Simulation summary

Formula; Symmetry; Method; Calculated band gap [eV]
Be₃₁InAsTe₃₁; Cm, monoclinic; r²SCAN; 2.0